Simulation summary

We ran DFT (LDA) on Cr$_{Mo}$ (q = 0) in MoCrC (molybdenum chromium carbide) (P3m1, trigonal) (cell size N$_{atoms}$ = 27) and found that its density of states within about 0.4 eV of the Fermi level is 0.764 states/eV per atom.
We ran r2SCAN+SOC on Si$_{Ta}$ (q = 0) (5-fold site) in VTa$_{2}$C$_{2}$Si (I4mm, tetragonal) (cell size N$_{atoms}$ = 30) and found that its density of states within about 0.4 eV of the Fermi level is 0.360 states/eV per atom.
When La$_{Ba}$ (12-fold site) in Ba-Sr-Ir compound Ba$_{8}$Sr$_{6}$Ir (R$\bar{3}$, rhombohedral) (1/16 substitution) is calculated with PET-OMat-S (machine-learned potential), the substitution energy is 0.80 eV.
When a 2D form of CdSrAsI (R$\bar{3}$m, rhombohedral) (1 monolayer) is calculated with r2SCAN+D4, the ionization potential is 5.74 eV.
When Si$_{Ru}$ (q = 0) in Co$_{3}$RuGe$_{3}$Si (R3, rhombohedral) (32-atom supercell, elemental reference states) is calculated with r2SCAN+rVV10 (remark: doubtful: it includes the strain energy of another functional's geometry), the formation energy is 3.56 eV.
We ran DFT (LDA) on Cs4RhO4 (C2/m) and found that its largest spin moment on one atom is 1.446 μB.
When a (1 1 0) slab of ScZrN$_{2}$ (scandium zirconium nitride) (P4/mmm, tetragonal) (9.0 Å slab) is calculated with DFT (LDA) (remark: doubtful), the work function is 2.68 eV.
We ran DFT-HSE06 on a (1 1 0) slab of Y-Sc-Al compound Y$_{3}$ScAl$_{4}$ (P4/mmm, tetragonal) (7.4 Å slab) (remark: doubtful: it includes the strain energy of another functional's geometry) and found that its surface energy is 1.25 J/m².
When Zr$_{Sn}$ in Sn$_{6}$SiO$_{8}$ (I$\bar{4}$m2, tetragonal) (1/12 substitution) is calculated with vdW-DF2 (remark: doubtful), the theoretical widest gap near the Fermi level is 0.670 eV.
When Ba$_{2}$GeTe$_{4}$ (P2$_{1}$/m, monoclinic) is calculated with GAM, the formation energy is -0.88 eV per atom.
We ran PBEsol+DMFT on the Fe-Ir-Co compound Fe$_{3}$Ir$_{3}$Co$_{8}$ (Cmmm, orthorhombic) and found that its largest lasting moment of a d shell in the paramagnet is 2.123 μB and its largest instantaneous moment of a d shell is 2.558 μB.
When a (11$\bar{2}$0) slab of NiAs-type aluminium phosphide (P6$_{3}$/mmc, hexagonal) (7.2 Å slab) is calculated with DFT (LDA), the surface energy is 0.93 J/m².